Calculated properties

HSE06 gives a zinc-for-aluminum substitution neighboring a nitrogen-site vacancy in wurtzite aluminium nitride (spin state with total moment 1 μB for defect charge +1 and 0 μB for defect charge 0) (remark: such values missed their lab check) an emission width at 0 K (electron capture at charge +1) of 0.54 eV. HSE06 on r2SCAN+rVV10 geometries predicts that magnesium- and germanium-codoped wurtzite AlN, with 12.5% and 12.5% of cation sites occupied, respectively (cell relaxed to zero stress, single Al36Mg6Ge6N48 SQS, lowest-energy polarization inversion path found with no imposed uniformity, 48 f.u.) (remark: not checked against measurements) has a switching barrier of 77.5 meV per formula unit. r2SCAN on r2SCAN+rVV10 geometries predicts that one H2 molecule in glassy CaMgSi2O6 (lowest-energy site in one cell, centered 2.13 Å from the nearest atom of the pristine glass, shortest contact H–O 2.17 Å) (remark: not checked against measurements; a learned potential made the glass; bonds of the glass change) has a solution energy (from the free gas, negative if bound) of 0.13 eV. optB88-vdW//rev-vdW-DF2 predicts that the reaction 2 Ni(iPr-dad)2(g) + 6 Al(CH3)3(g) → Ni2Al3(s) + 3 AlH(CH3)2(g) + 12 CH3CCH(g) + 8 HCN(g) + 41/2 H2(g) (iPr-dad: 1,4-diisopropyl-1,4-diazabutadiene) (remark: this method missed its lab check, putting depositions too far uphill) has an electronic reaction energy of 41.85 eV, a reaction free energy with each gas at 1 bar (200 °C) of 11.95 eV, a reaction free energy with each gas at 1 bar (300 °C) of 6.91 eV and a reaction free energy with each gas at 1 bar (400 °C) of 1.83 eV. HSE06 gives an aluminum-for-silicon substitution neighboring a hydrogen interstitial defect in hafnium orthosilicate (I4_1/amd) (charge -1, spin 1/2, about C1 symmetry, nucleus: O with 1 Al at 1.74 Å and 2 Hf at 2.04 to 2.15 Å, 2.13 Å from the atom with the most spin) (remark: this charge is never the stable one) a principal ¹⁷O hyperfine value (smallest in size) of -29.6 MHz, a principal ¹⁷O hyperfine value (middle in size) of -29.6 MHz, a principal ¹⁷O hyperfine value (largest in size) of -58.2 MHz and a core-polarization part of the isotropic ¹⁷O hyperfine coupling of 7.22 MHz. HSE06 predicts that a nitrogen-for-oxygen substitution neighboring a zinc-for-aluminum substitution in alpha-aluminium oxide (charge +1, spin 1/2, about C1 symmetry, nucleus: O with 1 N at 1.42 Å, 1 Zn at 1.97 Å and 2 Al at 1.99 to 2.16 Å, 1.42 Å from the atom with the most spin) (remark: this charge is never the stable one) has a principal ¹⁷O hyperfine value (smallest in size) of 7.20 MHz, a principal ¹⁷O hyperfine value (middle in size) of 10.8 MHz, a principal ¹⁷O hyperfine value (largest in size) of -60.9 MHz and a core-polarization part of the isotropic ¹⁷O hyperfine coupling of 16.6 MHz. r2SCAN predicts that Si solute atom in the Σ9 (114)/[1-10] symmetric tilt GB of face-centred cubic Cu (most compressed Cu substitutional site, solute coverage 1/1.08 nm⁻²) (remark: this method missed its lab check) has a segregation energy from a substitutional site in bulk Cu (negative if bound) of -0.12 eV. r2SCAN predicts that an In atom (bonded to 4 O; 3.70 Å from the defect) at an O vacancy holding one H (charge -1; as H on metal; the missing O was bonded to 3 In; nearest metals In at 2.1 Å, In at 2.6 Å, In at 2.6 Å, Ga at 2.6 Å and Ga at 3.1 Å) in amorphous oxide with a metal composition of In:Ga:Zn = 2:1:3 (remark: such values missed their lab check, which had only other elements; a learned potential made the glass; the structure isn't a minimum in HSE06; it may ionize in a larger cell; metals trap two of the electrons, and in HSE06 such forms are almost never as stable as charge +1) has a quadrupole coupling C_Q of ¹¹⁵In of 84 MHz and a field-gradient asymmetry η of 0.59. harmonic transition-state theory on RPBE//rev-vdW-DF2 predicts that the reaction Ru(acac)2(CO)2* → Ru(acac)2(CO)* + CO* on Al-terminated RuAl(100) precovered with 1.9 acac per nm² (1.61 nm² cell, acac: acetylacetonate) (remark: an adsorbed state may be short-lived; may be too fast, as any rise to the separated fragments isn't counted) has a log10 of the forward rate constant in s⁻¹ (200 °C) of -1.4, a log10 of the forward rate constant in s⁻¹ (300 °C) of 1.0 and a log10 of the forward rate constant in s⁻¹ (400 °C) of 2.8. LAK on r2SCAN geometries predicts that a Zn atom (bonded to 4 O; 2.44 Å from the defect) at interstitial H (charge -1; as a hydroxyl; nearest metals Zn at 2.4 Å, Ga at 2.6 Å, Zn at 2.6 Å, Ga at 2.6 Å and Zn at 3.0 Å) in non-crystalline Ga-Zn oxide of metal composition Ga:Zn = 1:2 (remark: such values missed their lab check; a learned potential made the glass; metals trap two of the electrons, and in HSE06 such forms are almost never as stable as charge +1) has a quadrupole coupling C_Q of ⁶⁷Zn of 23.9 MHz. ωB97M-V/SMD//B3LYP-D4 with no outer waters predicts that aqueous [Pd(C2HO4)(H2O)3]⁺ (square planar, singlet, ligand bound by 1 carboxyl O, protonated at carboxyl O; ligand, in any protonation state: oxalate) has an intrinsic atomic orbital charge on Pd of 1.06 e, an intrinsic atomic orbital charge on the oxalate ligand of -0.62 e, a mean intrinsic atomic orbital charge per water ligand of 0.18 e and an intrinsic atomic orbital charge on the most positive H of 0.453 e. HISS gives a Si dangling bond (backed by three Si, a centre of the Pb family) near the interface of SiO2 layer on Si0.75Ge0.25(110) strained to match silicon in-plane (0.9 Å into the Si0.75Ge0.25 from interface 1, total charge 0, reaction: Si• + H2 → Si-H + H) (remark: one path at one site in one model; the same calculation in HSE06 missed its lab check) a reaction energy from separated reactants to separated products of 1.03 eV. DD-PBE0 on HSE06 geometries predicts that Cl on C's site next to Sc on Si's site in 4H-SiC (P63mc) (4H polytype, charge -1, spin 1/2, on the hexagonal site of C and the quasi-cubic site of Si, about C1 symmetry) has a net spin on all the C atoms of 0.27 electrons, a net spin on all the Cl atoms of 0.03 electrons, a net spin on all the Sc atoms of 0.01 electrons and a net spin on all the Si atoms of 0.69 electrons. HSE06 on r2SCAN geometries gives an O atom (bonded to 3 In and 1 Zn; 2.38 Å from the defect) at an O vacancy (charge +2; the missing O was bonded to 2 In, 1 Ga and 1 Zn; nearest metals In at 1.9 Å, Ga at 2.0 Å, In at 2.6 Å, In at 2.9 Å and Zn at 3.2 Å) in amorphous oxide with a metal composition of In:Ga:Zn = 3:1:2 (remark: such values missed their lab check; a learned potential made the glass; includes a lasting rearrangement of the glass) a quadrupole coupling C_Q of ¹⁷O of 1.02 MHz. a mean-field microkinetic model on optB88-vdW//rev-vdW-DF2 (worse than guessing on published processes) gives thermal ALD of Ti5Si3 on Si/Ti-terminated Ti5Si3(0001) from Ti(CH3)2Cp2, then SiCl4, then H2 (doses: 10 Pa for 2 s then 100 Pa for 10 s then 100 Pa for 10 s, with 5 s purges) (remark: this model missed its lab check; the model has no sink for the precursor's carbon, so any that stays limits growth; some by-products' volatility is assumed; no growth of Ti5Si3, with solid TiC favoured; that may be false, as this functional puts deposition too far uphill) a net Si growth per cycle (200 °C) of -0.068 atoms/nm² and a net Ti growth per cycle (200 °C) of -0.11 atoms/nm². PBEsol predicts that the band of the antisymmetric Si-N stretch of NH bonded to two Si (one mode per cell) at the reacting site after the step N-H* + SiCl4 → N-SiCl3* + HCl on (0001) surface of β-Si3N4 bearing 6.0 NH2 and 6.0 NH per square nanometer (cell area 1.5 nm²) (remark: the product may have lower forms) has a mean length of the stretching bonds of 1.690 Å.